First-principles data

| Crystal | Space group | Case | Functional | Remark | Surface energy [J/m2] |
|---|---|---|---|---|---|
| MgCd₂SSe₂ (11-20) surface | P3m1, #156 | 3.9 Å film | r2SCAN | doubtful: it includes the strain energy of another functional's geometry | 0.35 |
| Y₂Pt₄InAl (10-10) surface | P-3m1, #164 | 11.5 Å film | r2SCAN | - | 1.73 |